DFT results

Within MS-B86bl, BaNbAs2O8 in P-3m1 (remark: doubtful: it includes the strain energy of another functional's geometry) is found to have a formation energy of -1.80 eV per atom.
Within DFT (PBEsol), BaCa₅O₆ in C2/m ((001) plane strained biaxially by +3%) (remark: doubtful) is found to have a m_h* (harmonic average over directions) of 0.926 m_e.
Within DFT (PBEsol), Zr3Co2Ga3 in P-62m is found to have a formation energy of -0.57 eV per atom.
FeTi₂Si₂ in P4/mbm ((100) biaxial strain, ε_∥ = +1.5%, ε_⊥ = 0) was studied in DFT (r2SCAN) (remark: doubtful), where its strain energy E_s equals 5.973 meV per atom and its average in-plane stress (tensile positive) equals 4.905 GPa.